Calculated properties

Calculations on Au₄CuGa (Cmmm, no. 65) with HSE06 hybrid DFT (remark: doubtful: it relaxed to a cell whose proportions differ from the given one's by over 8%; without LO-TO splitting) yield a highest Γ-point phonon frequency of 168 cm-1.

With HSE06 hybrid DFT, we obtain for TiVInC (P6₃mc, no. 186) a lowest ω_opt(Γ) (< 0 if imaginary) of 67.88 cm-1.

With DFT-LDA, we obtain for IrMoO₅ (Amm2, no. 38) (at a pressure of 8 GPa) a density of states within about 0.2 eV of the Fermi energy of 0.257 states/eV per atom.

With PET-OMat-S (machine-learned potential), we obtain for Sr₆AgPt (P3, no. 143) a V/N of 45.1 Å^3/atom.

Calculations on HfSi₅C₃Ge₃ (P3m1, no. 156) with DFT-LDA (remark: doubtful) yield a density of states within about 0.4 eV of the Fermi energy of 0.308 states/eV per atom.

Calculations on MgHf₄TiNi₆ (Imm2, no. 44) with vdW-DF2 yield a density of states within about 0.4 eV of the Fermi energy of 0.818 states/eV per atom.

With r2SCAN meta-GGA, we obtain for Nb₅Cu₂ (I4/mmm, no. 139) a V/N of 16.4 Å^3/atom.

Calculations on Ti₅In₄ (I4/mmm, no. 139) (shear strain of +4.5% between the [100] and [001] directions) with DFT (PBEsol) yield a density of states within about 0.2 eV of the Fermi energy of 0.852 states/eV per atom, a strain-induced change in total energy of 8.546 meV per atom and a shear stress of 3.227 GPa.